Calculated properties

GdCoAgB₂ (I-4m2), P = 12 GPa by PBEsol → a-axis length 3.623 angstrom, lattice parameter c 8.951 angstrom, volumetric mass density 9.768 g cm⁻³, avg. NN distance rNN 2.146 angstrom, minimum first-shell distance around Ag 2.270 angstrom, longest Ag bond length in the first coordination shell 2.270 angstrom
rock-salt TaC (Fm-3m) by LDA → average DOS within approximately ±0.2 eV of the Fermi level 0.317 states/eV per atom, mean Fermi velocity ⟨vF⟩ 9.475 10⁵ m/s
PbCd₅S₂Se₄ (Cm), [010] axis strained uniaxially by -1.5% by PBEsol → effective mass of electrons 0.20 m_e
HfFe₂ (Fd-3m) by r2SCAN → average DOS within approximately ±0.2 eV of the Fermi level 0.481 states/eV per atom, spin polarisation near the Fermi level 3.34 %, maximum local spin moment 2.320 μ_B
ordered GaP₀.₅Sb₀.₅ (R3m), P = 8 GPa by LDA → mean atomic volume 21.7 Å³/atom
Mn₃Co₂Ni₇ (P2/m) by PBEsol → formation energy from the elements -0.04 eV/atom
cubic CsPbBr3 (Pm-3m), +1% biaxial strain in the (111) plane by SCAN → E_strain 0.459 meV atom⁻¹, average in-plane stress (tensile positive) 0.197 GPa
PbAs₂CSe₅ (P3m1) by HSE06@PBE → calculated band gap Eg 0.34 eV
InGa2P3 (I-4m2), -2.4% uniaxial strain along [100] by r2SCAN (remark: without LO-TO splitting) → highest Γ-point phonon frequency 371 cm⁻¹
MoWO6 (P4mm) by PET-MAD-S 1.6 (machine-learned potential) → lowest zone-center optical phonon frequency (negative if imaginary) -178.4 cm⁻¹
YLuAl₂O₆ (P-3m1), biaxial ε∥ = -0.8%, (0001) plane by HSE06@PBE → calculated band gap Eg 5.43 eV
KInOSe (Pmm2), [100] axis strained uniaxially by -1.2% by PBEsol → average DOS within approximately ±0.2 eV of the Fermi level 0.157 states/eV per atom, mean Fermi velocity ⟨vF⟩ 3.267 10⁵ m/s, E_strain 1.029 meV atom⁻¹, uniaxial stress (tension positive) -0.925 GPa
V2CN (P4/mmm), -0.8% biaxial strain in the (110) plane by r2SCAN → average DOS within approximately ±0.2 eV of the Fermi level 0.629 states/eV per atom, mean Fermi velocity ⟨vF⟩ 4.773 10⁵ m/s, E_strain 2.730 meV atom⁻¹, average in-plane stress (tensile positive) -6.359 GPa
BaPbAsI (Pmm2) by GW (G0W0 from PBE) → calculated smallest valence-to-conduction band gap at the same k-point 1.679 eV
KBr (Fm-3m), at the lattice parameters of KCl by HSE06@PBE → calculated band gap Eg 6.03 eV [lab value: unstrained KBr (phase not stated): band gap = 7.4 eV (from Wannier series limit, n=1 and 2 lines, optical exciton series)]
TiVN₂ (Pmm2), biaxial ε∥ = +2%, (010) plane by LAK → average DOS within approximately ±0.2 eV of the Fermi level 0.793 states/eV per atom, mean Fermi velocity ⟨vF⟩ 1.990 10⁵ m/s, E_strain 15.74 meV atom⁻¹, average in-plane stress (tensile positive) 13.36 GPa